Calculated properties

Compound	Space group	Case	Method	Remark	Result
CrF3(01-12) at its fivefold site	-	top Cr atom (originally bonded to 5 F) carrying 2 acac (the surface has 2 F fewer), A = 1.27 nm² per surface cell	r2SCAN+rVV10	a state may be metastable; crowded by its periodic images	q_Bader(Cr) 2.05 e; net Bader charge of all ligands -0.93 e; outward shift of the Cr atom 0.20 angstrom; shortest Cr–surface bond length 1.87 angstrom; remaining surface coordination of the Cr atom, ligands excluded 4
V_As near the In0.5Ga0.5As/InP(001) interface, with the In0.5Ga0.5As pseudomorphic	-	In0.5Ga0.5As side of interface 2, d = 9.6 Å, NN = 2 Ga + 2 In	HSE06	one site in one model; one charge is only metastable; this method missed its lab check	position of the vertical +1 → 0 level above the top of the valence band of In0.5Ga0.5As 1.20 eV; reorganization energy in the final charge state, q = +1 → 0 0.42 eV; position of the vertical 0 → +1 level above the top of the valence band of In0.5Ga0.5As 0.37 eV; reorganization energy in the final charge state, q = 0 → +1 0.41 eV; ΔQ (+1/0) 6.0 amu^½ Å
Ru(0001), with a quarter layer of O in hcp hollows (2×2)	-	O atom (bonded to S) of intact adsorbed MeSO3H, coverage 0.99 per nm²	r2SCAN ΔSCF on r2SCAN+rVV10 geometries	not checked against measurements; at best metastable, as a reacted form is lower	core-level O 1s binding-energy shift (relative to O bonded to S in gaseous MeSO3H, 1.43 Å from its heavy neighbour, after adding the adsorbate-free surface's work function) -1.27 eV; initial-state part of the O 1s shift (relative to O bonded to S in gaseous MeSO3H, 1.43 Å from its heavy neighbour, after adding the adsorbate-free surface's work function) 0.48 eV; final-state (screening) part of the O 1s shift (relative to O bonded to S in gaseous MeSO3H, 1.43 Å from its heavy neighbour, after adding the adsorbate-free surface's work function) -1.75 eV
reaction CO2* → CO* + O* on Ru/Si-terminated CsCl-type RuSi(110) precovered with 6.2 CO per nm²	-	lateral cell area: 0.97 nm²	optB88-vdW//rev-vdW-DF2	the same calculation in rev-vdW-DF2 missed its lab check on clean surfaces' barriers; any barrier to entering the layer is left out	ETS − E(gas-phase reactant) 0.04 eV
gas-phase ion-pair formation e⁻ + W(CO)5(PMe3) → W(CO)5⁻ + PMe3⁺ + e⁻	-	-	ωB97M-V//ωB97X-D3(BJ)	not checked against measurements	thermochemical onset at 0 K 7.99 eV
hexafluoroacetylacetone (enol) adsorbed on aminated monoclinic HfO2(001), with 3.8 bridging NH2 and 3.8 bridging OH per nm²	-	molecular adsorption, coverage 0.95 nm⁻²	r2SCAN+rVV10	not checked against measurements; the surface is metastable, as it has a lower form; at best metastable, as a reacted form is lower in r2SCAN+rVV10; a bond of the surface opens	ΔE_ads (negative means binding) -1.15 eV
tin on the indium site with added fluorine near the interface of a-HfO2 on a-In2O3	-	z = 6.6 Å into amorphous In2O3, with z = 0 at interface 1	r2SCAN	one site in one model; includes a wider rearrangement of the stack; not checked against measurements	detachment energy of fluorine as a free atom when the Fermi level lies at the conduction band edge of amorphous In2O3 2.81 eV
2H-MoS2	P63/mmc	O on S's site next to Ti on Mo's site, 2H polytype, at the measured lattice, charge -1, Cs symmetry	RPBE	-	bond length r(O–Ti) in the defect centre 2.022 angstrom